Calculated properties

Q: What does TASK give for the oxygen vacancy near the interface between nitrided SiO2 and the polar faces of 4H-SiC (in amorphous SiO2, 5.4 Å from interface 2 (nitrided SiO2 on C-face 4H-SiC(000-1)), site bonded to 2 Si) (remark: one site in one model; the carrier is trapped on other atoms nearby; its rebonding leaves an atom further out short of a bond; not converged with the cell's size; the same calculation in HSE06 missed its lab check)?
A: The effective correlation energy U (charge +1) is 1.45 eV.

Task: estimate the HSE result for V_O near an interface of ZrO2/SiO2/Si(001) (0.1 Å deep in a-ZrO2, measured from interface 3, the 2nd SiO2/ZrO2 interface, coordinated by 1 Si and 2 Zr) (remark: one site in one model; a lower structure may be missing; this method missed its lab check).
Answer: effective correlation energy U (charge +1) -1.82 eV